First-principles data

- Hf0.5Zr0.5O2:Tm (Pca2₁, 18.8% cation-site substitution, 4.69% of O sites vacant for charge balance), zero external stress, random alloy modelled by one Hf13Zr13Tm6O61 SQS: r2SCAN+rVV10 (remark: the polar phase is strongly distorted) mean Born effective charge of Tm 3.90 e, mean Born effective charge of Hf 5.13 e, mean Born effective charge of Zr 5.23 e, mean Born effective charge of O -2.59 e